Within DFT-PBEsol, a lone Co adatom on two epitaxial Rh monolayers strained to the in-plane lattice of the underlying Cu(111) (remark: the same calculation in r2SCAN+rVV10 missed its lab check on metal adatoms; probably depends on the cell's size; the added element's arrangement is assumed) is found to have a ΔE_ads from the free atom (negative = exothermic) of -5.050 eV. Within PBEsol ΔSCF on r2SCAN+rVV10 geometries, a surface Hf atom (bonded to 6 O, and to N of the adsorbate; 0.9 Å below the adsorbate-free surface's top heavy atom) beside the adsorbed product of the step O-H* + O-Hf(NMe2)3* → (O)2Hf(NMe2)2* + HNMe2 (earlier: Hf(NMe2)4 binds at O-H and loses NMe2 as HNMe2) on hydroxylated (001) face of monoclinic-phase HfO₂ bearing 7.6 bridging OH groups per square nanometer (coverage 0.95 per nm²) (remark: its lab check passed, but had no case like this; its calibration, in a metal, may not carry over; the product may have lower forms; less sure for a transition metal in a compound) is found to have a Hf 4f7/2 core-level binding energy (CLBE, from the surface's pre-adsorption vacuum level, aligned to one measured peak) of 20.95 eV. Bismuth at the hafnium position (Bi_Hf) in HfSiO₄ (space group I4₁/amd) (charge 0, spin 1/2, about D2d symmetry, nucleus: O with 1 Si at 1.63 Å, 1 Hf at 2.20 Å and 1 Bi at 2.21 Å, 2.21 Å from the atom with the most spin, mean of 4 alike) was studied in DFT-HSE06, where its smallest-magnitude principal value of the ¹⁷O hyperfine tensor equals -47.6 MHz, its ¹⁷O A-tensor eigenvalue of intermediate magnitude equals -47.7 MHz, its largest-magnitude principal value of the ¹⁷O hyperfine tensor equals -97.7 MHz and its A_iso^core(¹⁷O) equals 13.2 MHz. WCl₅(ads) on surface-fluorinated wurtzite-structure ZnO(101̄0) with 11.9 F per 100 Å² (coverage 0.75 per nm², intact) was studied in r2SCAN+rVV10 (remark: partly dissociated, with a bond stretched by over 18%; the surface is metastable, as it has a lower form; at best metastable, as a reacted form is lower in r2SCAN+rVV10; a bond of the surface opens), where its surface distortion energy equals 4.24 eV, its adsorbate strain energy (distortion/interaction analysis) equals 2.35 eV, its E_int between the deformed adsorbate and surface equals -8.85 eV, its nonlocal correlation contribution to the adsorption energy (dispersion) equals -0.83 eV, its ΔZPE_ads equals 0.04 eV and its largest harmonic wavenumber of the adsorbed species equals 396 cm⁻¹. An In atom (with a share of the trapped electrons; neighbours O at 2.04, 2.13, 2.16 and 2.38 Å; nearest metal In at 2.83 Å; 2.45 Å from the defect) at interstitial H (charge -1; as a hydroxyl; nearest metals In at 2.4 Å, Zn at 2.5 Å, In at 2.7 Å, In at 2.9 Å and In at 2.9 Å) in amorphous In-Zn oxide (In:Zn = 5:1) was studied in DFT-r2SCAN (remark: a learned potential made the glass; it may ionize in a larger cell; metals trap two of the electrons, and in HSE06 such forms are almost never as stable as charge +1), where its number of s electrons gained within the atom's sphere on introducing the defect equals 0.10. Within r2SCAN+rVV10, orthorhombic Pca21 HfO₂ in which La takes 12.5% of the metal sites by filling one adjacent metal plane after another normal to the a axis and 3.12% of the O atoms are removed to balance the charge (stress-free, Hf28La4O62 cell, uniform polarization reversal with the polar and spacer layers swapping roles) (remark: this method missed its lab check; real films switch at far lower fields) is found to have an intrinsic E_c from the steepest slope of the path (forward) of 11.4 MV/cm and an intrinsic coercive field for backward switching, from the steepest slope of the energy path of 8.6 MV/cm. Within PBEsol on HSE06 geometries, P on Ge's site next to Y on Ge's site in alpha-quartz GeO2 (space group P3121) (charge +1, spin 1/2, about C1 symmetry, nucleus: O with 1 Ge at 1.81 Å and 1 Y at 2.48 Å, with the most spin) (remark: a lower, rearranged state exists) is found to have a ¹⁷O Fermi contact term of -22.7 MHz, an anisotropic ¹⁷O hyperfine coupling constant b (A∥ = a + 2b) of -107 MHz, a nuclear quadrupole coupling constant of ¹⁷O of -10.2 MHz and a Voronoi spin population of the atom of 0.742 electrons. Within r2SCAN+rVV10, HBr adsorbate on a clean ZrN(100) substrate (coverage 0.73 per nm², reacted: split into Br (on Zr) and H (on Zr), 1 Br-H bond opened) (remark: the program warned about an electronic state) is found to have a nonlocal correlation contribution to the adsorption energy (dispersion) of -0.12 eV.